Simulation summary

Task: estimate the HSE06@PBE result for tetragonal LiInO2 (+2.4% (100) biaxial strain).
Answer: theoretical smallest direct gap 3.901 eV

Task: estimate the LDA result for Sc2InN3 (Immm).
Answer: volume 11.4 Å³ per atom

Task: estimate the HSE06 result for In4BrClI2 (Cm) (at 0.5 GPa).
Answer: theoretical band gap 1.25 eV

Task: estimate the WC result for α-Ti (P6_3/mmc) ([1-100] axis strained uniaxially by +1.5%) (remark: doubtful).
Answer: mean Fermi velocity 2.497 10⁵ m/s

Task: estimate the MACE-MPA-0 (machine-learned potential) result for HfZr3Ti2N6 (Amm2) (remark: without LO-TO splitting).
Answer: highest zone-center phonon frequency 568 cm⁻¹

Task: estimate the r²SCAN+rVV10 result for SnSi2C3 (P3m1).
Answer: density of states within about 0.2 eV of the Fermi level 0.144 states/eV per atom

Q: What does PBEsol give for Co6PtNi (P-6m2) (+1.6% uniaxial deformation along [0001], cell otherwise fixed)?
A: The net magnetic moment is 1.37 μB per atom.

Q: What does PBE give for CdSnSe2 (P4mm)?
A: The density of states within about 0.2 eV of the Fermi level is 0.208 states/eV per atom and the mean Fermi velocity is 4.381 10⁵ m/s.